Calculated properties

bare Co(0001), W atom (in F5W; bonded to 5 F, and to Co of the surface) of the adsorbed product of the step WF6 → WF5* + F*, coverage 1.19 per nm² by RPBE ΔSCF on r2SCAN+rVV10 geometries (remark: not checked against measurements; the product may have lower forms; about the mean of a spin-split line; less sure for a transition metal in a compound) => XPS chemical shift of W 4f7/2 vs. W bonded to 6 F in WF₆(g) (adsorbate-free surface work function added) -6.75 eV
alpha-Al₂O₃ in No. 167, Niᵢ, charge state q = 0 by HSE06 hybrid DFT => Ni–O distance to the 2 nearest O neighbors 1.83 Å, Ni–O bond-stretching force constant (2 nearest O neighbours) 15.5 eV/Å², distance between Ni and its nearest Al neighbour 2.15 Å, Ni–Al stretching force constant for the nearest Al atom 10.8 eV/Å², distance between Ni and its 3rd closest O neighbor 2.20 Å, Ni–O stretching force constant for the 3rd nearest O atom 2.7 eV/Å²
surface reaction HCOOH_ads → HCOO_ads + H_ads on Ru(0001) with 2.0 × 10¹⁴ cm⁻² of preadsorbed CH₂CHCHCH₂, lateral cell area: 1.02 nm² by harmonic transition-state theory on optB88-vdW//rev-vdW-DF2 (remark: the same calculation in rev-vdW-DF2 missed its lab check on clean surfaces' barriers) => log10 of the forward rate constant in s⁻¹ at 200 °C 13.0, log10 of the forward rate constant in s⁻¹ at 300 °C 13.1, log10 of the forward rate constant in s⁻¹ at 400 °C 13.1, log10 of the reverse reaction rate per site in s⁻¹ at unit coverages and 300 °C 4.3
amorphous indium-gallium oxide (1:5 In:Ga), Ga atom (bonded to 4 O; 3.86 Å from the defect) at interstitial H (charge -1; as H on metal; nearest metals Ga at 1.6 Å, In at 2.1 Å, Ga at 3.0 Å, Ga at 3.0 Å and Ga at 3.3 Å) by r2SCAN meta-GGA (remark: such values missed their lab check; a learned potential made the glass; usually not the lowest form at this charge) => ⁷¹Ga quadrupole coupling constant (C_Q) 10.2 MHz, quadrupolar asymmetry 0.36
first transition state in the aqueous cleavage of the Al-N bond of AlCl2(H2O)-NHAl(OH)2(H2O) (a cluster model of AlN) by H2O2 (keeping its O-O bond), 3 further explicit waters, etchant at 1 mol/L, a path on which the metal first binds the new group; at this point: Al-O forms and H transfer by B3LYP-D4/C-PCM => Al–N_LG distance (LG: leaving group) 1.905 Å, absolute value of the imaginary frequency 414 cm⁻¹, forming Al–O bond distance 2.069 Å, angle between the incoming and leaving groups at the reaction center 84 degrees
α-quartz SiO₂, (Hf_Si–Liᵢ) defect complex, charge 0, spin 1/2, about C2 symmetry, nucleus: Hf with 4 O at 1.94 to 2.05 Å, part of the defect and with the most spin by PBEsol on HSE06 geometries (remark: this charge is never the stable one) => spin density integrated over the atom's Voronoi cell 0.509 electrons
alpha-quartz GeO2 in P3121, Hf on Ge's site next to interstitial H, charge 0, spin 1/2, about C1 symmetry, nucleus: O with 2 Ge at 1.73 to 1.80 Å, 1.8 Å from the atom with the most spin by HSE06 hybrid DFT (remark: this charge is never the stable one) => isotropic ¹⁷O HFCC -95.5 MHz, ¹⁷O anisotropic HFCC A_aniso (A∥ = A_iso + 2A_aniso) -24.3 MHz, nuclear quadrupole coupling constant of ¹⁷O -6.78 MHz, η_EFG 0.77, spin density integrated over the atom's Voronoi cell 0.147 electrons, integrated s spin density inside the atomic PAW sphere 0.011 electrons
intermediate complex in the ligand exchange MoH(O)₂Cl + AlH₃ → MoH₂(O)₂ + AlH₂Cl in the gas phase, spin singlet, Mo-Cl retained and Mo-H formed, other reacting bonds absent by ωB97X-D3(BJ) => molybdenum–chlorine distance for the bond that the reaction cleaves 2.29 Å, Mo-Cl Mayer bond order (bond broken by the reaction) 0.99, aluminum–hydrogen distance for the bond that the reaction cleaves 4.50 Å, Al-H Mayer bond order (bond broken by the reaction) 0.00, Mo-H internuclear distance for the bond formed in going from reactants to products 1.66 Å, Mo-H Mayer bond order (bond formed by the reaction) 0.90
CH₃ adsorbed on the Rh(111) surface precovered with 11.9 × 10^14 F atoms/cm², lateral cell area: 1.01 nm² by optB88-vdW//rev-vdW-DF2 (remark: the same calculation in rev-vdW-DF2 missed its lab check on clean surfaces) => adsorption energy ΔE_ads (exothermic negative) -1.83 eV, adsorption energy difference from the bare surface (positive if weaker) 0.16 eV
Si, (Au_Si–Oᵢ) defect complex, N↑ − N↓ equivalent to 1 μB at q = 0 and 0 μB at q = -1 by HSE06 hybrid DFT => generalized coordinate change ΔQ, charge states 0/-1 1.81 amu^½ Å, largest atomic displacement between the 0 and -1 charge states 0.10 Å
amorphous In-Zn oxide (In:Zn = 5:1), In atom (bonded to 4 O; 3.56 Å from the defect) at an O vacancy holding two H (charge +2; as one H on metal and a hydroxyl; the missing O was bonded to 2 In and 1 Zn; nearest metals Zn at 1.8 Å, In at 2.2 Å, In at 2.5 Å, In at 3.4 Å and In at 3.4 Å) by LAK on r2SCAN geometries (remark: such values missed their lab check, which had only other elements; a learned potential made the glass) => ¹¹⁵In quadrupolar coupling constant C_Q -401 MHz
β-Si₃N₄(0001) with NH₂ and NH coverages of 6.0 and 6.0 nm⁻², band of the Si-N stretch of NH2 bonded to Si (2 modes per cell) at the reacting site before the step N-HfCl(NH2)2* + NH3 → N-Hf(NH2)3* + HCl (earlier: HfCl4 binds at N-H and loses Cl as HCl, then NH3 replaces the grafted group's Cl with NH2, releasing HCl (twice)), A_cell = 1.5 nm² by rev-vdW-DF2 (remark: such values missed their lab check in r2SCAN+rVV10; less sure, as it couples to atoms that were held) => intensity-weighted band center in the harmonic approximation 816 cm⁻¹
amorphous gallium-zinc oxide (5:1 Ga:Zn), O atom (bonded to 3 Ga; 3.62 Å from the defect) at an O vacancy (charge 0; the missing O was bonded to 1 Ga and 2 Zn; nearest metals Ga at 1.5 Å, Zn at 1.6 Å, Zn at 2.5 Å, Ga at 3.2 Å and Ga at 3.5 Å) by r2SCAN meta-GGA (remark: such values missed their lab check; a learned potential made the glass) => electric quadrupole coupling constant C_Q of the O-17 nucleus 5.01 MHz, quadrupolar asymmetry 0.46
GaN, (Al_Ga–Li_Ga) defect complex, charge 0, spin 1, about C1 symmetry, nucleus: Ga with 4 N at 1.93 to 1.95 Å, 1.95 Å from the atom with the most spin, the higher in isotropic coupling's size of 2 such by HSE06 hybrid DFT (remark: the isotropic part lacks core polarization) => isotropic hyperfine parameter a(⁶⁹Ga) -52.2 MHz, b(⁶⁹Ga) (axial hf term, A∥ = a + 2b) 0.70 MHz
ZnO, (In_Zn–N_O) defect complex, charge +1, spin 1/2, about C1 symmetry, nucleus: Zn with 3 O at 1.95 to 1.99 Å and 1 N at 1.99 Å, 1.99 Å from the atom with the most spin by PBEsol on HSE06 geometries => eQV_zz/h (⁶⁷Zn) -8.22 MHz, spin density integrated over the atom's Voronoi cell 0.034 electrons
cubic SrTiO₃, Er_Sr, μi = μi(pure element) for every species by r2SCAN with HSE06 band edges (remark: the guest's 4f shell is frozen; not checked against measurements) => formation energy ΔEf with the Fermi level at the center of the bandgap -1.69 eV, most stable charge state with the Fermi level at midgap 1 e
Cu in Fm-3m, ordered alloy with Ir on 1 of 16 Cu sites, neutral Cu15Ir cell of symmetry Im-3m, in tension along [110], other stresses relaxed by DFT (PBEsol) => true tensile stress at 8.8% strain 5.67 GPa, true tensile stress at 10% strain 5.05 GPa
Si₂N₂O glass, reaction Si-N + HCl → Si-Cl + H-N of one molecule with one Si-N bond, one 1.72 Å bond picked for low TS energy and forming Si–N–Si angles of 87° and 122°, with 1 O and 3 N on the attacked Si and 3 Si on the leaving N by r2SCAN on r2SCAN+rVV10 geometries (remark: not checked against measurements; a learned potential made the glass) => relative energy ΔE of the reactant complex (free gas + empty glass = 0) 0.64 eV
clean palladium (111) surface, ordered monolayer of the carboxylic acid C19H38O2 (R-COOH → RCOO* + ½ H2, R = octadecyl), 3.81 molecules per square nanometre, with 1 in the computational cell by r2SCAN+rVV10 on rev-vdW-DF2 geometries (remark: not checked against measurements; r2SCAN+rVV10's magnetism here may be an artefact) => ΔE_rxn per molecule (vs uncoated surface + gas, negative if favourable) -1.93 eV, work function of the surface without the monolayer 5.33 eV
CdS in No. 216, under uniaxial tension along [100], all other stress components relaxed by RPBE => true tensile stress at 1% strain 0.29 GPa, true tensile stress at 2.5% strain 0.75 GPa, true tensile stress at 5% strain 1.60 GPa, true tensile stress at 7.5% strain 2.55 GPa, true tensile stress at 10% strain 3.59 GPa, true tensile stress at 12.5% strain 4.72 GPa
SiH3CH3 adsorbed on Ru/Si-terminated CsCl-type RuSi(110) precovered with 6.2 CO per nm², 0.97 nm² cell by rev-vdW-DF2 (remark: this method missed its lab check on clean surfaces; it may split as it lands) => adsorption energy ΔE_ads (exothermic negative) -1.08 eV, adsorption energy difference from the bare surface (positive if weaker) 0.57 eV
HfZrO4 in Pc, Sr on Hf's site next to Ta on Hf's site, polar orthorhombic phase, Hf and Zr in alternate (001) planes, charge 0, spin 1/2, about C1 symmetry, nucleus: Zr with 7 O at 2.03 to 2.29 Å, 4.01 Å from the atom with the most spin by r2SCAN on HSE06 geometries (remark: this charge is never the stable one; the isotropic part is numerically unsure by about 3 MHz; the isotropic part lacks core polarization; in a test radical the isotropic part was over 25% off the all-electron value) => isotropic ⁹¹Zr HFCC -14.2 MHz
monoclinic HfO2 in P21/c, F on O's site next to Sc on Hf's site, charge -1, spin 1/2, on the O site with 3 Hf at a mean 2.08 Å, about C1 symmetry, nucleus: Sc with 6 O at 2.05 to 2.31 Å and 1 F at 2.19 Å, part of the defect, 4.21 Å from the atom with the most spin by PBEsol on HSE06 geometries => spin density integrated over the atom's Voronoi cell 0.002 electrons
gaseous GaHFCl, name: chlorofluorohydridogallium by G0W0@ωB97X-D3(BJ)//ωB97X-D3(BJ) (remark: not checked against measurements) => ionization energy of occupied level 2, counted from the highest, degenerate levels grouped 12.4 eV, ionization energy of occupied level 3, counted from the highest, degenerate levels grouped 12.9 eV, ionization energy of occupied level 4, counted from the highest, degenerate levels grouped 14.5 eV, ionization energy of occupied level 5, counted from the highest, degenerate levels grouped 14.6 eV, ionization energy of occupied level 6, counted from the highest, degenerate levels grouped 14.8 eV, ionization energy of occupied level 7, counted from the highest, degenerate levels grouped 17.0 eV